DFT results

r2SCAN run on hexagonal TaIrZn [P-62m] finished: optical absorption per unit volume of a small spherical particle in water between 400 and 700 nm = 9.5 μm²/μm³, optical absorption per unit volume of a small spherical particle in water between 700 and 1350 nm = 4.3 μm²/μm³
r2SCAN run on Mo2Ga3Al4 [C2/m] finished: optical absorption per unit volume of a small spherical particle in water between 400 and 700 nm = 6.8 μm²/μm³, optical absorption per unit volume of a small spherical particle in water between 700 and 1350 nm = 3.4 μm²/μm³
r2SCAN run on monoclinic ordered NiGe0.5Si0.5 [P21/m] finished: optical absorption per unit volume of a small spherical particle in water between 400 and 700 nm = 14 μm²/μm³, optical absorption per unit volume of a small spherical particle in water between 700 and 1350 nm = 6.4 μm²/μm³
r2SCAN run on orthorhombic YPdSn3 [Cmmm] finished: optical absorption per unit volume of a small spherical particle in water between 400 and 700 nm = 14 μm²/μm³, optical absorption per unit volume of a small spherical particle in water between 700 and 1350 nm = 3.9 μm²/μm³
r2SCAN run on tetragonal YNiC [P42/mmc] finished: optical absorption per unit volume of a small spherical particle in water between 400 and 700 nm = 19 μm²/μm³, optical absorption per unit volume of a small spherical particle in water between 700 and 1350 nm = 6.9 μm²/μm³
r2SCAN run on LaAu2AlSn [P4/nmm] finished: optical absorption per unit volume of a small spherical particle in water between 400 and 700 nm = 17 μm²/μm³, optical absorption per unit volume of a small spherical particle in water between 700 and 1350 nm = 7.3 μm²/μm³
r2SCAN run on tetragonal Y2Pt3AuGe4 [P-4m2] finished: optical absorption per unit volume of a small spherical particle in water between 400 and 700 nm = 19 μm²/μm³, optical absorption per unit volume of a small spherical particle in water between 700 and 1350 nm = 7.0 μm²/μm³
r2SCAN run on monoclinic AgInSn3 [C2/m] finished: optical absorption per unit volume of a small spherical particle in water between 400 and 700 nm = 7.1 μm²/μm³, optical absorption per unit volume of a small spherical particle in water between 700 and 1350 nm = 2.2 μm²/μm³